Formula & Symmetry & Case & Theory & Energy relative to the unstrained cell [meV/atom] & Mean in-plane stress, positive in tension [GPa] \\
\hline
Mo2Ni & I4/mcm & +0.8% biaxial strain in the (001) plane & PET-OMAD-S (machine-learned potential) & 2.088 & 3.031 \\